{"formula": "InGaAlAs3", "sg": "Cm", "xc": "DFT (PBEsol)", "remark": "doubtful: it includes the strain energy of another functional's geometry", "E_form [eV atom⁻¹]": -0.30}
{"formula": "InAlO3", "sg": "R3m", "case": "(11-20) surface plane, 9.7 Å thick layer", "xc": "DFT (PBEsol)", "specific surface energy [J/m2]": 1.42}
{"formula": "SnMoS4", "sg": "Cm", "case": "sheet, 1 layer", "xc": "r2SCAN meta-GGA", "near-Fermi-level density of states (DOS, window half-width ≈ 0.2 eV) [states/eV per atom]": 0.343}
{"formula": "Ba3TaTi2O9", "sg": "Cmmm", "xc": "r2SCAN meta-GGA", "near-Fermi-level density of states (DOS, window half-width ≈ 0.4 eV) [states/eV per atom]": 0.195}